Computed values

| formula | space group | system | method | remark | result |
|---|---|---|---|---|---|
| cleavage of fluorine from surface-bound AlFI₂, with AlI₂ and F both staying adsorbed, on NiAl(100) terminated by aluminum | - | - | optB88-vdW//rev-vdW-DF2 | the same calculation in rev-vdW-DF2 missed its lab check | E_TS − E_IS, with the adsorbed reactant as initial state 0.43 eV; E_TS relative to the gas-phase reactant -2.62 eV |
| oxygen vacancy in amorphous In–Zn–O (In:Zn = 1:2) | - | 156-atom sample no. 7, Fermi level at the conduction band minimum, against ½O2 | DD-PBE0 | a learned potential made the glass; not checked against measurements | minimum formation energy among the sites for charge 0 2.57 eV |
| Si–Br bond rupture by F⁻(aq) in the post-halogen-etch silicon model cluster Si(SiH₃)₃–Br | - | 1 further explicit water, etchant at 1 mol/L, associative path | ωB97M-V/SMD//B3LYP-D4 | this method missed its lab check; rough, as its top isn't a saddle; with so few waters the barrier may be far off | gas-phase electronic component of the free-energy barrier at 25 °C -132.4 kJ mol⁻¹; implicit solvation contribution to the free energy barrier at 25 °C 106.3 kJ mol⁻¹; zero-point component ΔE_ZPE of the Gibbs activation energy at 25 °C 6.8 kJ mol⁻¹; thermal enthalpy contribution to the Gibbs free energy of activation at 25 °C 2.8 kJ mol⁻¹; -TΔS term in the Gibbs free energy barrier at 25 °C 37.6 kJ mol⁻¹ |
| O interstitial close to the Si(001)/Al₂O₃ interface | - | 0.6 Å into the Si from interface 2, the lower (001) face of Si against Al2O3, bonded to 2 Si at charge 0, bonded to 2 Al at charge -2 | DFT-r2SCAN | one site in one model; shallow levels aren't counted | stable charge state throughout the Si band gap 0.00 e |
| C-type Y₂O₃ | - | pair made of a hydrogen interstitial defect and a hydrogen interstitial defect, charge +1, spin 1/2, about C1 symmetry, nucleus: O with 4 Y at 2.21 to 2.33 Å, 2.55 Å from the atom with the most spin | PBEsol on HSE06 geometries | this charge is never the stable one | isotropic part of the ¹⁷O hyperfine tensor -8.49 MHz; axial component of the ¹⁷O hyperfine tensor, (A∥ − A_iso)/2 -9.26 MHz; oxygen-17 quadrupole coupling constant (QCC) -0.79 MHz; spin-up minus spin-down electron count in the atom's Voronoi cell 0.058 electrons |
| H/diamond(111) (one H on each outermost C) | - | band of the symmetric C-H stretch of CH3 bonded to N (6 modes per cell) at the reacting site after the step C-H* + Hf(NMe2)4 → C-Hf(NMe2)3* + HNMe2, 0.9 nm² cell | rev-vdW-DF2 | the product may have lower forms | intensity-weighted band center in the harmonic approximation 2844 cm-1 |
| antipolar orthorhombic (Pbca) Hf₀.₇₅Zr₀.₂₅O₂ doped with 12.5 cat.% Y, charge-compensated by oxygen vacancies on 3.12% of the O sites | - | stress-free, one quasi-random Hf21Zr7Y4O62 cell | HSE06 on r²SCAN+rVV10 geometries | not checked against measurements | total energy relative to the ferroelectric orthorhombic phase (Pca21) 0.2 meV per formula unit |
| O vacancy plus N close to the interface between Al₂O₃ and the (0001) face of GaN | - | 1.1 Å into the amorphous Al2O3 from interface 2, the N face, (000-1), of GaN against Al2O3 | DFT-r2SCAN | one site in one model; one charge is only metastable; the same calculation in HSE06 missed its lab check | energy of the +1/0 transition level relative to the valence-band edge of GaN -0.13 eV |
| amorphous Ga-Zn oxide (Ga:Zn = 1:5) | - | Zn atom (bonded to 4 O; 3.34 Å from the defect) at an O vacancy holding two H (charge 0; as two H on metals; the missing O was bonded to 1 Ga and 3 Zn; nearest metals Ga at 1.8 Å, Zn at 2.0 Å, Zn at 2.7 Å, Zn at 2.8 Å and Zn at 3.1 Å) | DFT-r2SCAN | not checked against measurements; a learned potential made the glass; with the core hole its sign may differ | Zn 1s binding energy shift in the initial-state approximation, relative to the Zn mean in the pristine film 0.03 eV; Zn 1s binding energy shift in the initial-state approximation, relative to the same atom without the defect 0.07 eV |
| TaC | Fm-3m | Ir on Ta's site, rich limits set by the pure elements or spontaneous vacancies, ignoring other compounds | optB86b-vdW on r²SCAN geometries | not checked against measurements | solution energy of Ir under Ta-rich conditions, relative to bulk Ir 3.55 eV; solution energy of Ir under C-rich conditions, relative to bulk Ir 2.95 eV |
| β-Si₃N₄(0001) with 6.0 OH and 6.0 NH per nm², after adsorbing 0.7 HCl per nm² | - | reaction HCl(g) → HCl(surface, split or whole), 1.50 nm² cell | r²SCAN+rVV10 | not checked against measurements; the starting surface has a lower form | coverage-averaged reaction energy, 0 → this coverage -0.56 eV |
| the first transition state in the aqueous oxidation of the Si-C bond of Si(OH)2F-CH2SiH3 (a cluster model of SiC or SiCO) by H2O2 with F⁻ | - | 3 further explicit waters, etchant at 1 mol/L, its parts already together, multistep oxidation; at this point: Si-O forms and H transfer | B3LYP-D4/C-PCM | - | Si–C(leaving group) distance 1.852 Å; imag. freq. (abs. value) 93 cm-1; incipient Si–O bond length 2.239 Å; angle θ between the incipient bond and the bond to the leaving group (LG) 82 deg |
| gas-phase dissociation ScEt2(OH)⁻ (rearranged) → ScEt(OH) + C2H5⁻ | - | - | ωB97M-V//ωB97X-D3(BJ) | not checked against measurements | reaction energy for dissociation at 0 K 3.32 eV |
| hydroxylated α-cristobalite SiO₂(101) (single silanols, 4.9 OH/nm²) | - | band of the torsion of OH bonded to Si (mixed with the skeletal bend at B bonded to three O; one mode per cell) at the reacting site after the step B-O-H* + Hf(NMe2)4 → B-O-Hf(NMe2)3* + HNMe2 (earlier: BCl3 binds at O-H and loses Cl as HCl, then H2O replaces the grafted group's Cl with OH, releasing HCl (twice)), 1.6 nm² cell | rev-vdW-DF2 | not checked against measurements; the product may have lower forms; less sure, as it couples to atoms that were held | infrared band strength per cell for out-of-plane polarisation 19 km/mol |
| the gas-phase oxidative addition Rh(hfac)(CO)2 + SiH2Cl2 → RhH(SiHCl2)(hfac)(CO)2 | - | hfac: hexafluoroacetylacetonate | ωB97X-D3(BJ) | - | Hirshfeld partial charge on the Rh atom of the first reactant 0.25 e; d(Si–H) of the reacting bond in the second reactant 1.47 Å; Mayer bond index for the Si-H bond that reacts in the second reactant 0.94; charge on the silicon centre in the second reactant by Hirshfeld partitioning 0.35 e |
| an O vacancy with added S near the interface of amorphous SiO2 on amorphous InGaZnO4 (model 2) | - | 0.4 Å into the amorphous SiO2 from interface 1 | HISS | one site in one model; a metastable level in HSE06; the defect moves or rebonds away from this site; includes a wider rearrangement of the stack; the same calculation in HSE06 missed its lab check | (+2/+1) charge transition level above the VBM of amorphous InGaZnO₄ 2.07 eV |